Crystal  Space group  Theory  Surface energy γ [J/m²]
(114) KTlBr4 surface  #88  r2SCAN+rVV10  0.19
(10-11) NaCdP surface  #194  DFT-r2SCAN  0.51